Calculated properties

hexagonal Zr (P6$_3$/mmc), F bound to a monovacancy, equilibrium vacancies, 1 bar HF + 1 bar H$_2$, compound formation excluded by r²SCAN+rVV10 on rescaled r²SCAN geometries (remark: not checked against measurements) → log10 of the solubility in F atoms per host atom (100 °C) -7.2, log10 of the solubility in F atoms per host atom (400 °C) -5.6, log10 of the solubility in F atoms per host atom (800 °C) -4.8